DFT results

PBEsol ΔSCF on r²SCAN geometries predicts that Zr_{Ga} in zincblende gallium phosphide (charge +1, atom: P with 4 Ga at 2.36 to 2.37 Å, 4.5 Å from the defect) (remark: such values missed their lab check, which had only other elements; one k-point can split like atoms by about 0.3 eV) has a P 2p core-electron binding energy shift (ΔCEBE) relative to the pristine lattice of 0.26 eV.